| crystal | space group | case | theory | remark | CBM depth below vacuum [eV] |
|---|---|---|---|---|---|
| RhPoBr | - | sheet | HISS | - | 3.73 |
| TaAlN2 (tantalum aluminum nitride) | P3m1 | (11-20) surface plane, 6.2 Å slab | AM05 | - | 3.11 |
| As1 Bi1 Se1 | Pnma | (110) surface plane, 8.7 Å slab | r2SCAN+D3(BJ)-ATM+SOC | - | 4.10 |
| perovskite LuGaO3 | Pnma | (100) surface, 11.0 Å film | r2SCAN | - | 3.36 |
| Ge1 Se6 Sn2 | C2/m | ultrathin sheet, 1-layer-thick film | PBEsol+D3 | - | 5.28 |
| In1 S3 Si1 | P-31m | ultrathin sheet, 2-layer | MS1 | - | 4.20 |
| BaThSb2 | R-3m | (11-20) surface, 9.2 Å film | HLE17 | - | 3.50 |
| Ag2 Hg1 Se3 Si1 Te1 | Cm | (010) surface plane, 16.7 Å slab | HISS+SOC | - | 4.58 |
| Mg2 S2 Se1 Zn1 | Cmc21 | (100) surface plane, 17.9 Å slab | TM | - | 3.02 |
| MgCd5Te6 (magnesium cadmium telluride) | Cm | (010) surface plane, 20.6 Å slab | BLYP | - | 3.79 |
| CaPb2Br6 (calcium lead bromide) | - | neutral Br vacancy (next to 1 Ca and 2 Pb) in a sheet, 27-atom simulation cell | HSE06 | doubtful | 4.17 |
| Tl5F3Br2 | C2/m | (010) surface, 6.4 Å film | PBEsol | - | 3.04 |
| KGdS2 (potassium gadolinium sulfide) | R-3m | (11-20) surface plane, 4.0 Å slab | HSE06 | - | 1.94 |
| YAl3O6 | - | (100) film, about 10 Å thick (on the ordered crystal's own axes), with Lu for the outermost Al | PBEsol | - | 1.37 |
| CsCrSe2 | R-3m | (11-20) surface, 9.6 Å film | r2SCAN | - | 2.79 |
| double perovskite La2ZnRhO6 | - | (010) surface plane, 8.5 Å slab | HSE06 | doubtful: this k-mesh is coarse for a metal | 4.68 |
| SrTiNiAs2 | I-4m2 | (100) surface, 3.9 Å film | PBEsol | - | 3.46 |
| I1 K1 O3 | P21/m | (010) surface plane, 6.4 Å slab | HSE06@PBE | - | 2.30 |
| As1 P5 | - | ultrathin sheet | r2SCAN | doubtful | 4.14 |
| ordered In0.6Ga0.4Sb | I-4m2 | (100) surface plane, 4.5 Å slab | r2SCAN | - | 3.99 |
| ordered In0.8Ga0.2N | Imm2 | (100) surface plane, 3.4 Å slab | LDA | - | 4.25 |
| RbKSe5 (rubidium potassium selenide) | Cm | (010) surface plane, 12.6 Å slab | LDA | doubtful: the cells may differ in a second way, such as a distortion that only some of them made, so their differences needn't come from the stated change | 3.53 |
| CsRhSe2 (cesium rhodium selenide) | P-3m1 | (11-20) surface plane, 9.7 Å slab | HSE06 | - | 2.38 |
| LuBiO3 (lutetium bismuth oxide) | Pnma | (100) surface plane, 12.2 Å slab | HISS+SOC | - | 2.90 |
| HgZn4SeTe4 | Cm | (010) surface, 4.3 Å film | HISS | - | 2.98 |
| Sn2SSe3 | P-1 | sheet, 2 layers | r2SCAN+D3(BJ) | - | 5.41 |
| Bi1 Ca4 I1 Te2 | I4/mmm | (100) surface plane, 9.5 Å slab | PBEsol | - | 2.89 |
| CaMgSb2 (calcium magnesium antimonide) | - | (100)-oriented slab, t_film ≈ 9 Å, surface ∥ parent {100}_tet | HSE06 | - | 3.53 |
| ordered Mg0.5Cd0.5S0.75Te0.25 | R3m | (11-20) surface plane, 10.5 Å slab | HSE06 | - | 3.67 |
| Br2 F1 Y1 | P63/mmc | ultrathin sheet, 3-layer | HSE06+D3 | - | 3.14 |
| Ba2Cu2O3 (barium copper oxide) | - | (100)-oriented slab, ~13 Å thick, indexed on the ordered crystal's axes | HSE06 | - | 1.20 |
| potassium hexafluoroarsenate(V) (KAsF6) | C2/m | (010) surface plane, 11.5 Å slab | r2SCAN | - | 3.31 |